First-principles data

Q: What does r2SCAN give for the AgIn(100) surface in No. 11 (13.0 Å film) (remark: doubtful: it includes the strain energy of another functional's geometry)?
A: The γ$_{surf}$ is 0.58 J/m2.